According to r2SCAN and PBEsol+U, marcasite-type NiSe2 (space group Pnnm) has a vibrational frequency with the highest IR intensity of 200 cm-1, an intensity of the strongest IR band of 29.0 km/mol, a total infrared absorption intensity of 76.0 km/mol and a max. polar LO freq. of 207 cm-1.

According to r2SCAN meta-GGA, Na5Nd4Si4O16F (space group I-4, No. 82) has a stiffness coefficient c11 of 149 GPa, a stiffness coefficient c12 of 83.3 GPa, a stiffness coefficient c13 of 71.5 GPa, a stiffness coefficient c33 of 166 GPa, a stiffness coefficient c44 of 50.5 GPa and a stiffness coefficient c66 of 36.9 GPa.

At the r2SCAN meta-GGA level, Ni2MnGa (space group I4/mmm, No. 139) shows a Ni root mean square displacement (1D RMSD) at 0 K of 0.042 Å, a Mn root mean square displacement (1D RMSD) at 0 K of 0.041 Å and a Ga root mean square displacement (1D RMSD) at 0 K of 0.039 Å.

At the HSE06 hybrid DFT level, NdAlH6 (space group R-3m, No. 166) shows an optical permittivity ε_opt of 5.80, a n of 2.41, an optical birefringence of 0.027, a reflectivity below the band gap of 0.171 and an αel of 10.8 Å³ per formula unit.

At the r2SCAN meta-GGA level, Ag2Nb4O11 (space group Cc) shows an rms vibrational amplitude of Ag in the a direction at 298 K of 0.153 Å, a r.m.s. amplitude of vibration of silver parallel to the b axis at 298 K of 0.139 Å, a u_rms of Ag along c at 298 K of 0.146 Å, an rms vibrational amplitude of Nb in the a direction at 298 K of 0.079 Å, a r.m.s. amplitude of vibration of niobium parallel to the b axis at 298 K of 0.071 Å and a u_rms of Nb along c at 298 K of 0.081 Å.

At the r2SCAN+rVV10 and r2SCAN level, Ba3ThSe7 (space group Imm2, No. 44) shows a stiffness coefficient c44 of 20.9 GPa, a stiffness coefficient c55 of 19.1 GPa and a stiffness coefficient c66 of 16.3 GPa.

According to r2SCAN meta-GGA, MgP6N12H4 (space group Cmce, No. 64) has a pressure coefficient of the highest-frequency mode of -5.7 cm-1/GPa, a Grüneisen constant of the highest-frequency vibration of -0.19 and a bulk modulus (K) of 110 GPa.

At the r2SCAN meta-GGA level, In6IrO12 (space group R-3, No. 148) (at 600 K) shows a κ_lat of 2.1 W/m·K, a κL (isotopically pure) of 2.1 W/m·K, a lattice thermal conductivity at a grain size of 100 nm of 1.8 W/m·K, a lattice thermal diffusivity αL of 0.67 mm²/s, a volumetric heat capacity at constant volume of 3.16 MJ/(m³ K) and a heat-capacity-weighted anharmonic phonon linewidth as a percentage of frequency of 7.1.